Task: estimate the r2SCAN result for the (100) face of tetragonal Ni₂Si₂Y [I4/mmm] (thickness t = 5.9 Å) (remark: doubtful: it includes the strain energy of another functional's geometry).
Answer: γ_surf 1.93 J/m^2

Task: estimate the PBE result for the (001) surface of Mn2Ru3 [Immm] (19.9 Å film) (remark: not the ground state).
Answer: γ_surf 2.72 J/m^2

Task: estimate the r2SCAN result for the (100) face of orthorhombic AuGe₄K₃ [Pmmn] (thickness t = 16.4 Å) (remark: doubtful: it includes the strain energy of another functional's geometry).
Answer: γ_surf 0.37 J/m^2

Q: What does PBEsol give for the (110) surface of ZrTiO4 [C2/m] (11.0 Å film)?
A: The γ_surf is 0.75 J/m^2.

Task: estimate the r2SCAN+rVV10 result for the (100) surface of SnSiO4 [P-421m] (4.5 Å film) (remark: doubtful: it includes the strain energy of another functional's geometry).
Answer: γ_surf 0.83 J/m^2

Task: estimate the PET-OMat-S (machine-learned potential) result for the (10-10) surface of TaVC2 [R-3m] (4.4 Å film).
Answer: γ_surf 3.22 J/m^2

Q: What does PW91 give for the (110) face of cubic O₄SiZr [F-43m] (thickness t = 11.7 Å) (remark: doubtful: it includes the strain energy of another functional's geometry)?
A: The γ_surf is 1.42 J/m^2.

Task: estimate the PBEsol result for the (110) face of tetragonal CdIn [P4/nmm] (thickness t = 8.9 Å).
Answer: γ_surf 0.53 J/m^2